{"formula": "splitting of surface-bound CH₃CH₂I into surface-bound CH₃CHI and one hydrogen adatom on iridium (111) precovered with methylcyclopentadienyl at an areal density of 1.9 nm⁻²", "case": "1.61 nm² cell", "xc": "harmonic transition-state theory on optB88-vdW//rev-vdW-DF2", "remark": "the same calculation in rev-vdW-DF2 missed its lab check on clean surfaces' barriers; the barrier may be too high, as the path starts above the reactants' lowest state", "log₁₀ of the forward rate constant kf (s⁻¹) at 200 °C": 1.3, "log₁₀ of the forward rate constant kf (s⁻¹) at 300 °C": 3.2, "log₁₀ of the forward rate constant kf (s⁻¹) at 400 °C": 4.6, "log10 of the site-normalized backward rate constant in s⁻¹ at unit coverages, 300 °C": 2.2}
{"formula": "step HCHO* → CH₂* + O* on hfac-precovered Rh(111) (1.3 hfac/nm²)", "case": "1.57 nm² cell, hfac: hexafluoroacetylacetonate", "xc": "harmonic transition-state theory on optB88-vdW//rev-vdW-DF2", "remark": "the same calculation in rev-vdW-DF2 missed its lab check on clean surfaces' barriers", "log₁₀ of the forward rate constant kf (s⁻¹) at 200 °C": 2.3, "log₁₀ of the forward rate constant kf (s⁻¹) at 300 °C": 4.3, "log₁₀ of the forward rate constant kf (s⁻¹) at 400 °C": 5.6, "log10 of the site-normalized backward rate constant in s⁻¹ at unit coverages, 300 °C": 2.2}